compound, case, functional, remark, result
Ge vacancy near the SiO2/Si0.75Ge0.25(110) interface (Si0.75Ge0.25 strained to Si), "z = 2.9 Å into Si0.75Ge0.25, with z = 0 at interface 1, site surrounded by 1 Ge and 3 Si nearest neighbours", HISS, one site in one model; one charge is only metastable; a nearby site is lower; a lower state of another sort isn't counted; not converged with the cell's size; the same calculation in HSE06 missed its lab check, +1/0 trap level above the Si0.75Ge0.25 valence band edge -0.05 eV
interstitial hydrogen close to the interface of a HfO2/SiO2 bilayer on (001)-oriented Si0.75Ge0.25 biaxially strained to the Si lattice constant, "0.0 Å into the Si0.75Ge0.25 from interface 1, the upper (001) face of Si0.75Ge0.25 against SiO2, bonded to 1 Ge + 1 Si at charge +1, bonded to 1 Si at charge -1", DFT (r2SCAN), one site in one model; the same calculation in HSE06 missed its lab check, +1/0 trap level above the Si0.75Ge0.25 valence band edge 0.25 eV; 0/-1 trap level above the Si0.75Ge0.25 valence band edge 0.47 eV